Simulation summary

An O atom (neighbours Zn at 1.93 Å (which has 4 O), Zn at 1.97 Å (4 O), Zn at 2.02 Å (4 O), Ga at 2.07 Å (5 O)) in amorphous ternary oxide containing gallium and zinc in a mole ratio of 1 to 2 (quenched structure 7, no defects, broadening of 1 eV, energy axis shifted so the ZnO peak matches experiment) was studied in r2SCAN with half a core hole (remark: such values missed their lab check; a learned potential made the glass), where its oxygen K-edge XAS onset (0.25 Mb cross-section threshold) equals 532.32 eV, its centroid energy of the O K-edge absorption spectrum between 528 and 548 eV equals 538.92 eV, its location of the 1st of 3 maxima in the O K-edge absorption cross-section equals 534.2 eV, its O K-edge XAS peak position (peak 2 of 3) equals 536.4 eV and its energy of the 3rd of 3 peaks in the O K-edge XAS spectrum equals 539.0 eV.
The recoil ejection of S from the surface of monolayer MoS2 with 5.7 O per nm² added (kick along the outward normal to the S atom, which has 2 S-Mo and 1 S-S bonds to the surface and lies 4.55 Å below the highest atom, 1.40 nm² cell at 0 K, one trajectory after a recoil of 6.802 eV) was studied in r2SCAN molecular dynamics, where its restoring force on the sulfur atom at t = 96.85 fs equals 0.10 eV/Å, its restoring force on the sulfur atom at t = 117.7 fs equals 0.08 eV/Å and its restoring force on the sulfur atom at t = 138.7 fs equals 0.05 eV/Å.
S_Si associated with H near the HfO2/SiO2/Si0.75Ge0.25(001) interface, Si0.75Ge0.25 strained to Si (2.5 Å inside Si0.75Ge0.25 from interface 1, the top Si0.75Ge0.25 (001) surface capped by SiO2) was studied in HISS (remark: one site in one model; not checked against measurements), where its binding energy E_b referenced to an isolated H atom, positive for a bound state, with the defect charge unchanged at 0 equals 2.84 eV.
Within r2SCAN ΔSCF on r2SCAN+rVV10 geometries, an F atom (bonded to B; one of 3 alike) of intact adsorbed BF3 on NH2/H-terminated Si(100)-(2×1) (one of each per dimer, all NH2 on the same side of the dimer row) (at a coverage of 0.85/nm²) (remark: its lab check passed, but had no case like this) is found to have a binding energy E_b of the fluorine 1s level with respect to the vacuum level of the surface without adsorbates (calibrated to one measured line) of 690.08 eV.
An O atom (bonded to 2 Ga and 1 Zn; 3.01 Å from the defect) at interstitial H (charge -1; as H on metal; nearest metals Zn at 1.6 Å, Zn at 1.7 Å, Zn at 2.8 Å, Ga at 3.0 Å and Zn at 3.1 Å) in amorphous ternary oxide containing gallium and zinc in a mole ratio of 2 to 1 was studied in HSE06 on r2SCAN geometries (remark: such values missed their lab check; a learned potential made the glass; usually not the lowest form at this charge), where its C_Q(¹⁷O) equals 4.80 MHz.
Within HSE06-D3(BJ)//r2SCAN+rVV10, the etch step (*C)3CH + F(g) → (*C)3C• + HF(g) (F• taking H) on diamond(111), with one H on each top C atom (0.88 nm² cell) (remark: not checked against measurements; its electronic state is in doubt; the gas has taken charge in one state, which semilocal DFT tends to put too low) is found to have an initial-state adsorption energy E_ads (negative values indicate binding) of -0.91 eV.
Within RPBE on rescaled r2SCAN geometries, He bound to the Al vacancy in Ni2Al3 (space group P-3m1, trigonal) (lowest-energy Al site) (remark: not checked against measurements; a lower form may have been missed; includes the vacancy's move to another kind of site) is found to have a base-10 logarithm of the number of vacancies per host atom needed to bind half of the helium atoms at 100 °C of -2.5, a base-10 logarithm of the number of vacancies per host atom needed to bind half of the helium atoms at 400 °C of -2.1 and a base-10 logarithm of the number of vacancies per host atom needed to bind half of the helium atoms at 800 °C of -1.9.
The adsorbed product of the step O-H* + Ti(OiPr)4 → O-Ti(OiPr)3* + iPrOH on non-crystalline HfO2 carrying 6.7 OH per nm² of surface (at a coverage of 0.84/nm²) was studied in r2SCAN on r2SCAN+rVV10 geometries (remark: one small patch, and a learned potential made the glass; the product may have lower forms), where its vacuum-level shift upon adsorption (vs. the adsorbate-free surface) equals -0.11 eV.